Simulation summary

Formula & Symmetry & System & Theory & Remark & Result \\
\hline
NaGe$_6$ & Cmcm & - & DFT (PBEsol) & - & formation energy -0.01 eV per atom \\
CaZnSi & P63/mmc & neutral Zn vacancy, 24-atom cell, from the pure elements & r2SCAN meta-GGA & - & formation energy 1.68 eV \\
Sc$_2$InAlN$_4$(110) surface & P4mm & slab thickness = 11.1 Å & MS-PBEl & doubtful: it includes the strain energy of another functional's geometry & surface energy 0.79 J/m² \\
Ca$_3$Pd$_2$Ag$_7$ & C2/m & - & BEEF-vdW & - & density of states within about 0.4 eV of the Fermi level 0.409 states/eV per atom \\
HfAuAg & I4mm & - & BEEF-vdW & - & density of states within about 0.4 eV of the Fermi level 0.517 states/eV per atom \\
CaZnO$_2$ & Pnma & - & rigid-ion Morse (force field) & - & bulk modulus 124 GPa \\
Ga6Al2P7Sb & P1 & Zn substituting for Al (next to 2 P and 2 Sb), 1 in 4 & r2SCAN meta-GGA & - & lattice constant a 3.865 Å; lattice constant b 8.801 Å; lattice constant c 10.39 Å; mean distance from the doped site to its 4 nearest neighbours 2.460 Å; change in volume per atom -0.620 % \\
ScAuCuGa & F-43m & (110) surface, 8.9 Å film & HSE06 hybrid DFT & - & calculated band gap 0.00 eV \\
NaAgTl$_2$F$_6$ & R3 & oxygen dopant on a fluorine site (OF) (2-fold site), substituted fraction x = 1/18 & HSE06 hybrid DFT & - & calculated widest gap near the Fermi level 2.217 eV; calculated gap between filled and empty levels 2.217 eV; net spin moment of the cell 1 μB; largest spin moment on one atom 0.510 μB \\
Al$_5$P$_2$Sb$_3$(100) surface & Imm2 & slab thickness = 4.2 Å & r2SCAN meta-GGA & - & electron affinity 3.67 eV \\
RbHg & P-1 & - & r2SCAN meta-GGA & - & formation energy -0.25 eV per atom \\
PdAuBi4 & P21/c & (010) surface, 10.2 Å film & r2SCAN+SOC & - & density of states within about 0.2 eV of the Fermi level 0.427 states/eV per atom \\